Computed values

The initial uptake of tricarbonyl(2,3-dimethylbutadiene)ruthenium after the inhibitor bis(dimethylamino)dimethylsilane (100 Pa; a layer with a one-molecule gap in each cell wherever it stays) on bare TiN(100) versus amorphous Si3N4 with 4.3 NH2 and 4.3 NH per nm² (precursor at 10 Pa) was studied in transition-state theory on rev-vdW-DF2//r2SCAN+rVV10 (no better than guessing on published processes) (remark: this method missed its lab check on sticking probabilities; first steps on ideal surfaces, not a film's selectivity; one patch of a glass that a learned potential made; the limits are for a further step that takes 1 s or no time; the slab has a lower form; this approach missed its lab check on selectivity; uptake on TiN(100) is rough), where its lower limit of log10 of the uptake rate on TiN(100) over that on Si₃N₄ at 150 °C equals 15.7, its lower limit of log10 of the uptake rate on TiN(100) over that on Si₃N₄ at 250 °C equals 12.1, its lower limit of log10 of the uptake rate on TiN(100) over that on Si₃N₄ at 350 °C equals 9.7, its upper bound on log10(r_TiN(100)/r_Si₃N₄) at 150 °C equals 17.1, its upper bound on log10(r_TiN(100)/r_Si₃N₄) at 250 °C equals 13.4 and its upper bound on log10(r_TiN(100)/r_Si₃N₄) at 350 °C equals 10.9.